Q: What does HSEsol give for Ba2YS3 [P-3m1]?
A: The mean density of states in a window of roughly ±0.2 eV centred on E_F is 0.275 states/eV per atom.

Task: estimate the WC result for CaAlLaAg [P4mm] (on the lattice of CaMgLaAg) (remark: doubtful).
Answer: mean density of states in a window of roughly ±0.2 eV centred on E_F 0.724 states/eV per atom and average band velocity magnitude at E_F 2.518 10⁵ m/s

Q: What does r2SCAN+rVV10 give for Pd2CuIn [P4/mmm]?
A: The mean density of states in a window of roughly ±0.2 eV centred on E_F is 0.213 states/eV per atom and the average band velocity magnitude at E_F is 6.796 10⁵ m/s.

Q: What does TM give for Pd7Li [Fm-3m] (in the Pd7Ni lattice)?
A: The mean density of states in a window of roughly ±0.2 eV centred on E_F is 1.456 states/eV per atom.

Task: estimate the HSE06 result for TiSe [P6_3/mmc] (+1% strain along [0001], no Poisson relaxation).
Answer: mean density of states in a window of roughly ±0.2 eV centred on E_F 0.344 states/eV per atom, average band velocity magnitude at E_F 3.100 10⁵ m/s, strain energy E_s 1.369 meV per atom and uniaxial tensile stress (negative in compression) 2.775 GPa

Task: estimate the HSE06 result for MoAl [Cmcm].
Answer: mean density of states in a window of roughly ±0.2 eV centred on E_F 0.584 states/eV per atom and average band velocity magnitude at E_F 4.374 10⁵ m/s

Q: What does MGGAC give for Sr2Ru4Ge2AsP [Amm2] (remark: doubtful)?
A: The mean density of states in a window of roughly ±0.2 eV centred on E_F is 0.433 states/eV per atom.

Task: estimate the LAK result for Nb2CuCS2 [P3m1] (pressure: 5 GPa).
Answer: mean density of states in a window of roughly ±0.2 eV centred on E_F 0.233 states/eV per atom

Q: What does v2-sregTM give for PtCd5 [P-62m]?
A: The mean density of states in a window of roughly ±0.2 eV centred on E_F is 0.290 states/eV per atom.

Task: estimate the rev-vdW-DF2 result for Ti3W3Ge2Si [P-62m].
Answer: mean density of states in a window of roughly ±0.2 eV centred on E_F 0.815 states/eV per atom

Q: What does PBEsol give for In2Te [R-3m] (pressure: 6 GPa)?
A: The mean density of states in a window of roughly ±0.2 eV centred on E_F is 0.333 states/eV per atom.

Task: estimate the LDA result for HfRhCo4 [F-43m].
Answer: mean density of states in a window of roughly ±0.2 eV centred on E_F 1.440 states/eV per atom, spin polarization around the Fermi energy -64.71 % and largest on-site spin moment 1.400 μ_B

Q: What does r2SCAN+D3(BJ) give for BaLaTe2 [R-3m] (+1% equibiaxial strain in (0001))?
A: The mean density of states in a window of roughly ±0.2 eV centred on E_F is 0.511 states/eV per atom, the average band velocity magnitude at E_F is 5.225 10⁵ m/s, the strain energy E_s is 1.320 meV per atom and the direction-averaged in-plane stress σ_ip (positive for tension) is 0.562 GPa.

Task: estimate the WC result for TiAuSi2 [P4/mmm] (on the lattice of TiAuAl2).
Answer: mean density of states in a window of roughly ±0.2 eV centred on E_F 0.589 states/eV per atom and average band velocity magnitude at E_F 4.383 10⁵ m/s

Measurements on V2O3 (R-3c) find an ordered moment of 1.2 μB (for V).
Q: What does PBEsol+SOC give for corundum V2O3 [R-3c]?
A: The mean density of states in a window of roughly ±0.2 eV centred on E_F is 0.311 states/eV per atom, the largest on-site spin moment is 1.010 μ_B and the maximum magnitude of the site-projected orbital moment is 0.011 μ_B.

Q: What does LDA give for PtLiAgSb [F-43m] (in the PtPdAgSb lattice)?
A: The mean density of states in a window of roughly ±0.2 eV centred on E_F is 0.292 states/eV per atom and the average band velocity magnitude at E_F is 8.327 10⁵ m/s.

Task: estimate the r2SCAN+rVV10 result for Al5N2P2As [R3m] (uniaxially strained by -2% along [1-100]).
Answer: mean density of states in a window of roughly ±0.2 eV centred on E_F 0.035 states/eV per atom, strain energy E_s 2.767 meV per atom and uniaxial tensile stress (negative in compression) -2.731 GPa

Task: estimate the HSE06+D3(BJ) result for Mo2ReSSe5 [Cm] (-2.4% equibiaxial strain in (001)).
Answer: mean density of states in a window of roughly ±0.2 eV centred on E_F 0.260 states/eV per atom, strain energy E_s 14.06 meV per atom and direction-averaged in-plane stress σ_ip (positive for tension) -5.642 GPa

Q: What does PBEsol give for Y2PtSi [Amm2]?
A: The mean density of states in a window of roughly ±0.2 eV centred on E_F is 0.662 states/eV per atom, the average band velocity magnitude at E_F is 3.027 10⁵ m/s, the Voigt–Reuss–Hill shear modulus is 41.85 GPa, the Hill-averaged Young's modulus is 110.1 GPa, the unscreened plasma energy averaged over polarisation directions is 2.785 eV and the (ρλ)_avg over directions is 22.39 10⁻¹⁶ Ω m².

Task: estimate the PBEsol result for Ir2Si3 [P6_3/mmc].
Answer: mean density of states in a window of roughly ±0.2 eV centred on E_F 0.304 states/eV per atom, Voigt–Reuss–Hill shear modulus 61.34 GPa, Hill-averaged Young's modulus 167.7 GPa, single-crystal elastic constant C11 258.3 GPa, single-crystal elastic constant C12 211.2 GPa and single-crystal elastic constant C13 126.6 GPa

Q: What does HSE06 give for NbSnS2Se2 [P-3m1]?
A: The mean density of states in a window of roughly ±0.2 eV centred on E_F is 0.323 states/eV per atom.

Task: estimate the r2SCAN+D4+SOC result for Ag5Cu [Pmmm].
Answer: mean density of states in a window of roughly ±0.2 eV centred on E_F 0.256 states/eV per atom

Q: What does r²SCAN give for Nb3Ta [Fm-3m]?
A: The mean density of states in a window of roughly ±0.2 eV centred on E_F is 1.421 states/eV per atom, the average band velocity magnitude at E_F is 5.448 10⁵ m/s, the unscreened plasma energy averaged over polarisation directions is 8.948 eV and the (ρλ)_avg over directions is 4.150 10⁻¹⁶ Ω m².

Q: What does r2SCAN+SOC give for Pd2Ge [P4/nmm]?
A: The mean density of states in a window of roughly ±0.2 eV centred on E_F is 0.173 states/eV per atom and the energy difference ΔE with respect to the P-62m phase is 47.55 meV per atom.